{"compound": "YRuIn3", "space_group": "Pm-3m", "system": "99Ru Mössbauer spectrum", "method": "r²SCAN", "isomer shift against Ru metal (Ru) [mm/s]": -0.63, "quadrupole coupling (Ru) [mm/s]": 0.16, "field gradient Vzz (Ru) [×10²¹ V/m²]": 2.09, "field gradient's asymmetry (Ru)": 0.00}
{"compound": "Ru₂CoSr₃O₉", "space_group": "P3̄m1", "system": "99Ru Mössbauer effect", "method": "r²SCAN", "isomer shift against Ru metal (Ru) [mm/s]": 0.01, "quadrupole coupling (Ru) [mm/s]": -0.07, "field gradient Vzz (Ru) [×10²¹ V/m²]": -0.86, "field gradient's asymmetry (Ru)": 0.58}
{"compound": "RuV₂Ti", "space_group": "Immm", "system": "99Ru Mössbauer effect", "method": "r²SCAN", "isomer shift against Ru metal (Ru) [mm/s]": 0.18, "quadrupole coupling (Ru) [mm/s]": -0.46, "field gradient Vzz (Ru) [×10²¹ V/m²]": -5.91, "field gradient's asymmetry (Ru)": 0.08}
{"compound": "RuCaBO₅", "space_group": "C2/c", "system": "99Ru Mössbauer effect", "method": "r²SCAN", "isomer shift against Ru metal (Ru) [mm/s]": 0.03, "quadrupole coupling (Ru) [mm/s]": -0.72, "field gradient Vzz (Ru) [×10²¹ V/m²]": -9.31, "field gradient's asymmetry (Ru)": 0.29}
{"compound": "RuRa₂F₈", "space_group": "C2/m", "system": "99Ru Mössbauer effect", "method": "r²SCAN", "isomer shift against Ru metal (Ru) [mm/s]": -0.34, "quadrupole coupling (Ru) [mm/s]": 1.30, "field gradient Vzz (Ru) [×10²¹ V/m²]": 16.8, "field gradient's asymmetry (Ru)": 0.03}
{"compound": "Pt₁₄RuNi", "space_group": "Amm2", "system": "99Ru Mössbauer effect", "method": "r²SCAN", "isomer shift against Ru metal (Ru) [mm/s]": -0.36, "quadrupole coupling (Ru) [mm/s]": -0.04, "field gradient Vzz (Ru) [×10²¹ V/m²]": -0.52, "field gradient's asymmetry (Ru)": 0.24}
{"compound": "IrRuY₂", "space_group": "Fm3̄m", "system": "99Ru Mössbauer effect", "method": "r²SCAN", "isomer shift against Ru metal (Ru) [mm/s]": -0.28, "quadrupole coupling (Ru) [mm/s]": 0.00}
{"compound": "GaRuMnV", "space_group": "F4̄3m", "system": "99Ru Mössbauer effect", "method": "r²SCAN", "isomer shift against Ru metal (Ru) [mm/s]": -0.20, "quadrupole coupling (Ru) [mm/s]": -0.15, "field gradient Vzz (Ru) [×10²¹ V/m²]": -1.87, "field gradient's asymmetry (Ru)": 0.00}
{"compound": "RuBiAsO", "space_group": "P4/nmm", "system": "99Ru Mössbauer spectrum", "method": "r²SCAN", "isomer shift against Ru metal (Ru) [mm/s]": -0.50, "quadrupole coupling (Ru) [mm/s]": 0.43, "field gradient Vzz (Ru) [×10²¹ V/m²]": 5.58, "field gradient's asymmetry (Ru)": 0.00}
{"compound": "C₈H₇BrO₂Ru", "space_group": "P1̄", "system": "99Ru Mössbauer effect", "method": "r²SCAN+rVV10", "isomer shift against Ru metal (Ru) [mm/s]": -0.26, "quadrupole coupling (Ru) [mm/s]": 0.83, "field gradient Vzz (Ru) [×10²¹ V/m²]": 10.7, "field gradient's asymmetry (Ru)": 0.67}
{"compound": "Ru₄Y₃Ge₁₃", "space_group": "Pm3̄n", "system": "99Ru Mössbauer effect", "method": "r²SCAN", "isomer shift against Ru metal (Ru) [mm/s]": -0.35, "quadrupole coupling (Ru) [mm/s]": 0.21, "field gradient Vzz (Ru) [×10²¹ V/m²]": 2.67, "field gradient's asymmetry (Ru)": 0.00}
{"compound": "RhRuFeGe", "space_group": "F4̄3m", "system": "99Ru Mössbauer effect", "method": "r²SCAN", "isomer shift against Ru metal (Ru) [mm/s]": -0.55, "quadrupole coupling (Ru) [mm/s]": 0.00}
{"compound": "RbTl2RuF8", "space_group": "P2/m", "system": "99Ru Mössbauer spectrum", "method": "r²SCAN", "isomer shift against Ru metal (Ru) [mm/s]": 0.03, "quadrupole coupling (Ru) [mm/s]": -0.32, "field gradient Vzz (Ru) [×10²¹ V/m²]": -4.19, "field gradient's asymmetry (Ru)": 0.69}
{"compound": "RuLiKBr₆", "space_group": "P312", "system": "99Ru Mössbauer effect", "method": "r²SCAN+rVV10", "isomer shift against Ru metal (Ru) [mm/s]": -0.49, "quadrupole coupling (Ru) [mm/s]": 1.54, "field gradient Vzz (Ru) [×10²¹ V/m²]": 19.9, "field gradient's asymmetry (Ru)": 0.11}
{"compound": "Ru₃VY₂", "space_group": "P6₃/mmc", "system": "99Ru Mössbauer effect", "method": "r²SCAN", "isomer shift against Ru metal (Ru) [mm/s]": 0.11, "quadrupole coupling (Ru) [mm/s]": 1.02, "field gradient Vzz (Ru) [×10²¹ V/m²]": 13.1, "field gradient's asymmetry (Ru)": 0.06}
{"compound": "Ga₄RuLa", "space_group": "Pmma", "system": "99Ru Mössbauer effect", "method": "r²SCAN", "isomer shift against Ru metal (Ru) [mm/s]": -0.36, "quadrupole coupling (Ru) [mm/s]": 0.07, "field gradient Vzz (Ru) [×10²¹ V/m²]": 0.92, "field gradient's asymmetry (Ru)": 0.86}
{"compound": "Ru₂TaY", "space_group": "Fm3̄m", "system": "99Ru Mössbauer effect", "method": "r²SCAN", "isomer shift against Ru metal (Ru) [mm/s]": -0.11, "quadrupole coupling (Ru) [mm/s]": 0.00}
{"compound": "ZnRu₂Hf", "space_group": "P4/mmm", "system": "99Ru Mössbauer effect", "method": "r²SCAN", "isomer shift against Ru metal (Ru) [mm/s]": -0.32, "quadrupole coupling (Ru) [mm/s]": -0.43, "field gradient Vzz (Ru) [×10²¹ V/m²]": -5.51, "field gradient's asymmetry (Ru)": 0.67}
{"compound": "Ru₃PuB₂", "space_group": "P6/mmm", "system": "99Ru Mössbauer effect", "method": "r²SCAN", "isomer shift against Ru metal (Ru) [mm/s]": -0.16, "quadrupole coupling (Ru) [mm/s]": 0.74, "field gradient Vzz (Ru) [×10²¹ V/m²]": 9.52, "field gradient's asymmetry (Ru)": 0.36}
{"compound": "Sn₂RuLa₈", "space_group": "C2/m", "system": "99Ru Mössbauer effect", "method": "r²SCAN", "isomer shift against Ru metal (Ru) [mm/s]": 0.11, "quadrupole coupling (Ru) [mm/s]": 1.01, "field gradient Vzz (Ru) [×10²¹ V/m²]": 13.0, "field gradient's asymmetry (Ru)": 0.98}
{"compound": "Ru₂KO₈", "space_group": "C2/m", "system": "99Ru Mössbauer effect", "method": "r²SCAN", "isomer shift against Ru metal (Ru) [mm/s]": 0.92, "quadrupole coupling (Ru) [mm/s]": -0.21, "field gradient Vzz (Ru) [×10²¹ V/m²]": -2.70, "field gradient's asymmetry (Ru)": 0.27}
{"compound": "RuCoFeV", "space_group": "Pmmm", "system": "99Ru Mössbauer effect", "method": "r²SCAN", "isomer shift against Ru metal (Ru) [mm/s]": 0.07, "quadrupole coupling (Ru) [mm/s]": -0.41, "field gradient Vzz (Ru) [×10²¹ V/m²]": -5.30, "field gradient's asymmetry (Ru)": 0.91}
{"compound": "CuRu₃Sc₂", "space_group": "R3̄m", "system": "99Ru Mössbauer effect", "method": "r²SCAN", "isomer shift against Ru metal (Ru) [mm/s]": 0.16, "quadrupole coupling (Ru) [mm/s]": 0.29, "field gradient Vzz (Ru) [×10²¹ V/m²]": 3.72, "field gradient's asymmetry (Ru)": 0.50}
{"compound": "BaRuSn3", "space_group": "I4mm", "system": "99Ru Mössbauer spectrum", "method": "r²SCAN", "isomer shift against Ru metal (Ru) [mm/s]": -0.49, "quadrupole coupling (Ru) [mm/s]": 0.22, "field gradient Vzz (Ru) [×10²¹ V/m²]": 2.88, "field gradient's asymmetry (Ru)": 0.00}